crystal & space group & functional & energy ħω_pl of the lowest plasma resonance (highest-conductivity or mean polarisation) [eV] \\
\hline
orthorhombic Bi$_{4}$Ba$_{3}$KO$_{12}$ & #25 & r2SCAN, for the best-conducting or the mean polarisation & 1.74 \\
B2 AgMg & - & r2SCAN, for the best-conducting or the mean polarisation & 8.05 \\
tetragonal Sn$_{4}$RuLi & #140 & r2SCAN, for the best-conducting or the mean polarisation & 14.67 \\
orthorhombic ZnPdZr$_{4}$ & #65 & r2SCAN, for the best-conducting or the mean polarisation & 14.62 \\